Calculated properties

We ran LDA on TaNb$_{3}$N$_{4}$ (tantalum niobium nitride) in Pm (-0.5% uniaxial strain along [010]) and found that its mean density of states in a window of roughly ±0.2 eV centred on E$_{F}$ is 0.297 states/eV per atom.

When Hf2AgCd in P4mm (+3% biaxial strain in the (001) plane) is calculated with SCAN (remark: doubtful), the mean density of states in a window of roughly ±0.2 eV centred on E$_{F}$ is 0.259 states/eV per atom.

When CsYCd$_{8}$ intermetallic in C2/m is calculated with r2SCAN, the mean density of states in a window of roughly ±0.2 eV centred on E$_{F}$ is 0.435 states/eV per atom.

We ran PBEsol on WMoN$_{2}$ (tungsten molybdenum nitride) in P-3m1 (-0.5% uniaxial strain along [0001]) and found that its mean density of states in a window of roughly ±0.2 eV centred on E$_{F}$ is 0.431 states/eV per atom, its average Fermi velocity is 7.434 10⁵ m/s, its E$_{strained}$ − E$_{unstrained}$ is 0.597 meV per atom and its σ$_{uniaxial}$ (tensile > 0) is -3.378 GPa.

When TaVN2 in Imm2 is calculated with r2SCAN, the mean density of states in a window of roughly ±0.2 eV centred on E$_{F}$ is 0.066 states/eV per atom.

When zinc-blende GaBi is calculated with SCAN (remark: doubtful), the mean density of states in a window of roughly ±0.2 eV centred on E$_{F}$ is 0.107 states/eV per atom.

When Ti$_{2}$AgIn intermetallic in P4mm (+2% uniaxial strain along [100], other dimensions held) is calculated with PBE, the mean density of states in a window of roughly ±0.2 eV centred on E$_{F}$ is 0.988 states/eV per atom and the average Fermi velocity is 2.608 10⁵ m/s.

We ran vdW-DF on RhCo intermetallic in P-6m2 (+1.2% biaxial strain in the (10-10) plane) and found that its mean density of states in a window of roughly ±0.2 eV centred on E$_{F}$ is 1.121 states/eV per atom, its average Fermi velocity is 3.590 10⁵ m/s, its spin polarization near E$_{F}$ is -37.47 %, its largest atomic spin magnetic moment is 1.939 μB, its E$_{strained}$ − E$_{unstrained}$ is 4.230 meV per atom and its ⟨σ$_{∥}$⟩ (tension positive) is 4.089 GPa.